Task: estimate the HSE06 result for the Cs<sub>2</sub>O<sub>13</sub>V<sub>5</sub>(110) surface [I4mm, #107] (top layer O, then O, a half layer of Cs, V and 2 O, from the bulk band edges).
Answer: ionization potential 6.70 eV

Q: What does HSE06 give for the BrRe<sub>3</sub>S<sub>4</sub>(011) surface [P2<sub>1</sub>/c, #14] (top layer Br, then S, from the bulk band edges)?
A: The ionization potential is 6.94 eV.

Q: What does HSE06 give for the AsPSiZn(001) surface [Cc, #9] (top layer a half layer of AsP, then ZnSi, from the bulk band edges)?
A: The ionization potential is 5.86 eV.

Task: estimate the HSE06 result for the Ba<sub>5</sub>Ir<sub>2</sub>O<sub>10</sub>(110) surface [C222<sub>1</sub>, #20] (top layer a half layer of Ba<sub>4</sub>O<sub>2</sub>, then O, from the bulk band edges).
Answer: ionization potential 3.59 eV

Task: estimate the r2SCAN+rVV10 result for the CsS<sub>2</sub>Tb(0001) surface [R-3m, #166] (top layer a half layer of Cs, then S, from the bulk band edges) (remark: 4f levels left out).
Answer: ionization potential 1.97 eV

Q: What does HSE06 give for the LuO<sub>9</sub>Ru<sub>3</sub>(001) surface [P2<sub>1</sub>/m, #11] (top layer O, then 2 Ru, from the bulk band edges)?
A: The ionization potential is 6.43 eV.

Q: What does r2SCAN give for the (001) surface of Ba3Y2Cu2PtO10 [C2/m] (ending in half a plane of O over Cu, from the bulk band edges)?
A: The ionization potential is 5.22 eV.

Task: estimate the r2SCAN result for the AuS<sub>4</sub>V<sub>2</sub>(031) surface [Imm2, #44] (top layer V, then S and S, from the bulk band edges).
Answer: ionization potential 5.64 eV

Task: estimate the HSE06 result for the (10-1) surface of KAl2Br7 [P21/c] (ending in half a plane of Br over Br, half a plane of Br and AlBr, from the bulk band edges).
Answer: ionization potential 8.11 eV

Q: What does HSE06 give for the O<sub>4</sub>PtSn(110) surface [I4<sub>1</sub>md, #109] (top layer 2 O, then PtSn, from the bulk band edges)?
A: The ionization potential is 8.05 eV.

Task: estimate the HSE06 result for the orthorhombic perovskite yttrium orthoscandate(100) surface (top layer 2 O, then YO, from the bulk band edges).
Answer: ionization potential 7.07 eV

Task: estimate the r2SCAN+rVV10 result for the AgTeTl(001) surface [Pnma, #62] (top layer Tl, then Te, from the bulk band edges).
Answer: ionization potential 4.20 eV

Task: estimate the r2SCAN+rVV10 result for the Ba<sub>2</sub>F<sub>2</sub>Te(103) surface [I4/mmm, #139] (top layer F, then Ba, from the bulk band edges).
Answer: ionization potential 3.89 eV

Q: What does HSE06 give for the (100) surface of NaFe(SO4)F·2H2O [P21/m] (ending in 2 H over Na, from the bulk band edges)?
A: The ionization potential is 5.49 eV.

Task: estimate the r2SCAN result for the La<sub>2</sub>O<sub>6</sub>SnZn(10-14) surface [R-3, #148] (top layer 2 O, then La<sub>2</sub>ZnSnO<sub>2</sub>, from the bulk band edges).
Answer: ionization potential 6.13 eV

Task: estimate the HSE06 result for the (10-11) surface of Ba2LaFe3O9 [P-3m1] (ending in half a plane of FeO2 over BaO, from the bulk band edges).
Answer: ionization potential 5.26 eV